Calculated properties

[r2SCAN+rVV10//rev-vdW-DF2] Cl–H bond cleavage (HCl* → Cl* + H*) on the O-covered (14.5 atoms/nm²) Si termination of tetragonal MoSi2(112), A = 1.24 nm² (remark: the same calculation in rev-vdW-DF2 missed its lab check on clean surfaces' barriers; the surface itself rearranges; the layer rearranges into a higher form than its reference, and a lower one may exist; the layer has a lower arrangement that the search missed; may include a further rebuilding of the surface): E_a,rev (from separately adsorbed products) = 2.26 eV
[r2SCAN+rVV10//rev-vdW-DF2] reaction C2* → 2 C* on Ru(0001) precovered with 11.8 F per nm², A = 1.02 nm² (remark: the same calculation in rev-vdW-DF2 missed its lab check on clean surfaces' barriers; the barrier may be too high, as the path starts above the reactants' lowest state): E_a,rev (from separately adsorbed products) = 1.87 eV, transition-state destabilization relative to the clean surface, both energies referenced to the gas (positive = less stable) = 3.02 eV
[rev-vdW-DF2] reaction Ni(Cp)* → Ni* + (Cp)* on Al/Ni-terminated NiAl(110) precovered with 12.8 Al per nm², A = 0.94 nm² (remark: this method missed its lab check on clean surfaces' barriers; the surface itself rearranges; the barrier may be too high, as the path starts above the reactants' lowest state; the saddle is mainly another motion than the bond's breaking): E_a,rev (from separately adsorbed products) = 1.14 eV
[optB88-vdW//rev-vdW-DF2] dissociation of adsorbed CH2 into adsorbed CH and H on C-precovered Ir(111) (3.9 C atoms per nm²), A = 1.03 nm² (remark: the same calculation in rev-vdW-DF2 missed its lab check on clean surfaces' barriers; the layer rearranges into a lower form than its reference; the search may have missed a lower arrangement of the layer): E_a,rev (from separately adsorbed products) = 0.53 eV
[RPBE//rev-vdW-DF2] hydrogen transfer to the surface (SiH4* → SiH3* + H*) on Si-terminated C54-TiSi2(111) with an initial Br adatom density of 8.8 nm⁻², A = 1.36 nm² (remark: the surface itself rearranges; an adsorbed state may be short-lived; the layer has a lower arrangement that the search missed; the barrier may be too high, as the path starts above the reactants' lowest state; counts from the reactant's rearranged layer; the top may be too high, as its layer is in a higher form than the reactant's; the search may have missed a lower arrangement of the layer; may include a further rebuilding of the surface; the layer is metastable): E_a,rev (from separately adsorbed products) = 1.27 eV
[rev-vdW-DF2] reaction of adsorbed CH3CH2OH with adsorbed F to give adsorbed CH3CH2O and adsorbed HF on Mo(110) pre-covered with 10.7 F atoms per nm², A = 1.12 nm² (remark: this method missed its lab check on clean surfaces' barriers; an adsorbed state may be short-lived; the layer has a lower arrangement that the search missed): E_a,rev (from separately adsorbed products) = 0.80 eV
[RPBE//rev-vdW-DF2] the reaction HCl* → Cl* + H* on Al-terminated θ-CuAl2(001) precovered with 9.6 Cl per nm², 1.46 nm² cell (remark: the surface itself rearranges; an adsorbed state may be short-lived; the layer has a lower arrangement that the search missed; may include a further rebuilding of the surface): E_a,rev (from separately adsorbed products) = 1.55 eV
[rev-vdW-DF2] Al(CH3)3(ads) → Al(CH3)2(ads) + CH3(ads) on Al3Sc(111) (Al/Sc termination, Al precoverage 16.4 nm⁻²), A = 1.16 nm² (remark: this method missed its lab check on clean surfaces' barriers; the surface itself rearranges; the layer rearranges into a lower form than its reference; an adsorbed state may be short-lived; only an estimate, as no saddle converged): E_a,rev (from separately adsorbed products) = 0.27 eV
[RPBE//rev-vdW-DF2] SiH4* dissociation into SiH3* + H* on the Rh(111) surface at an acac coverage of 1.9 nm⁻², 1.57 nm² cell, acac: acetylacetonate (remark: an adsorbed state may be short-lived; the saddle is mainly another motion than the bond's breaking): E_a,rev (from separately adsorbed products) = 1.84 eV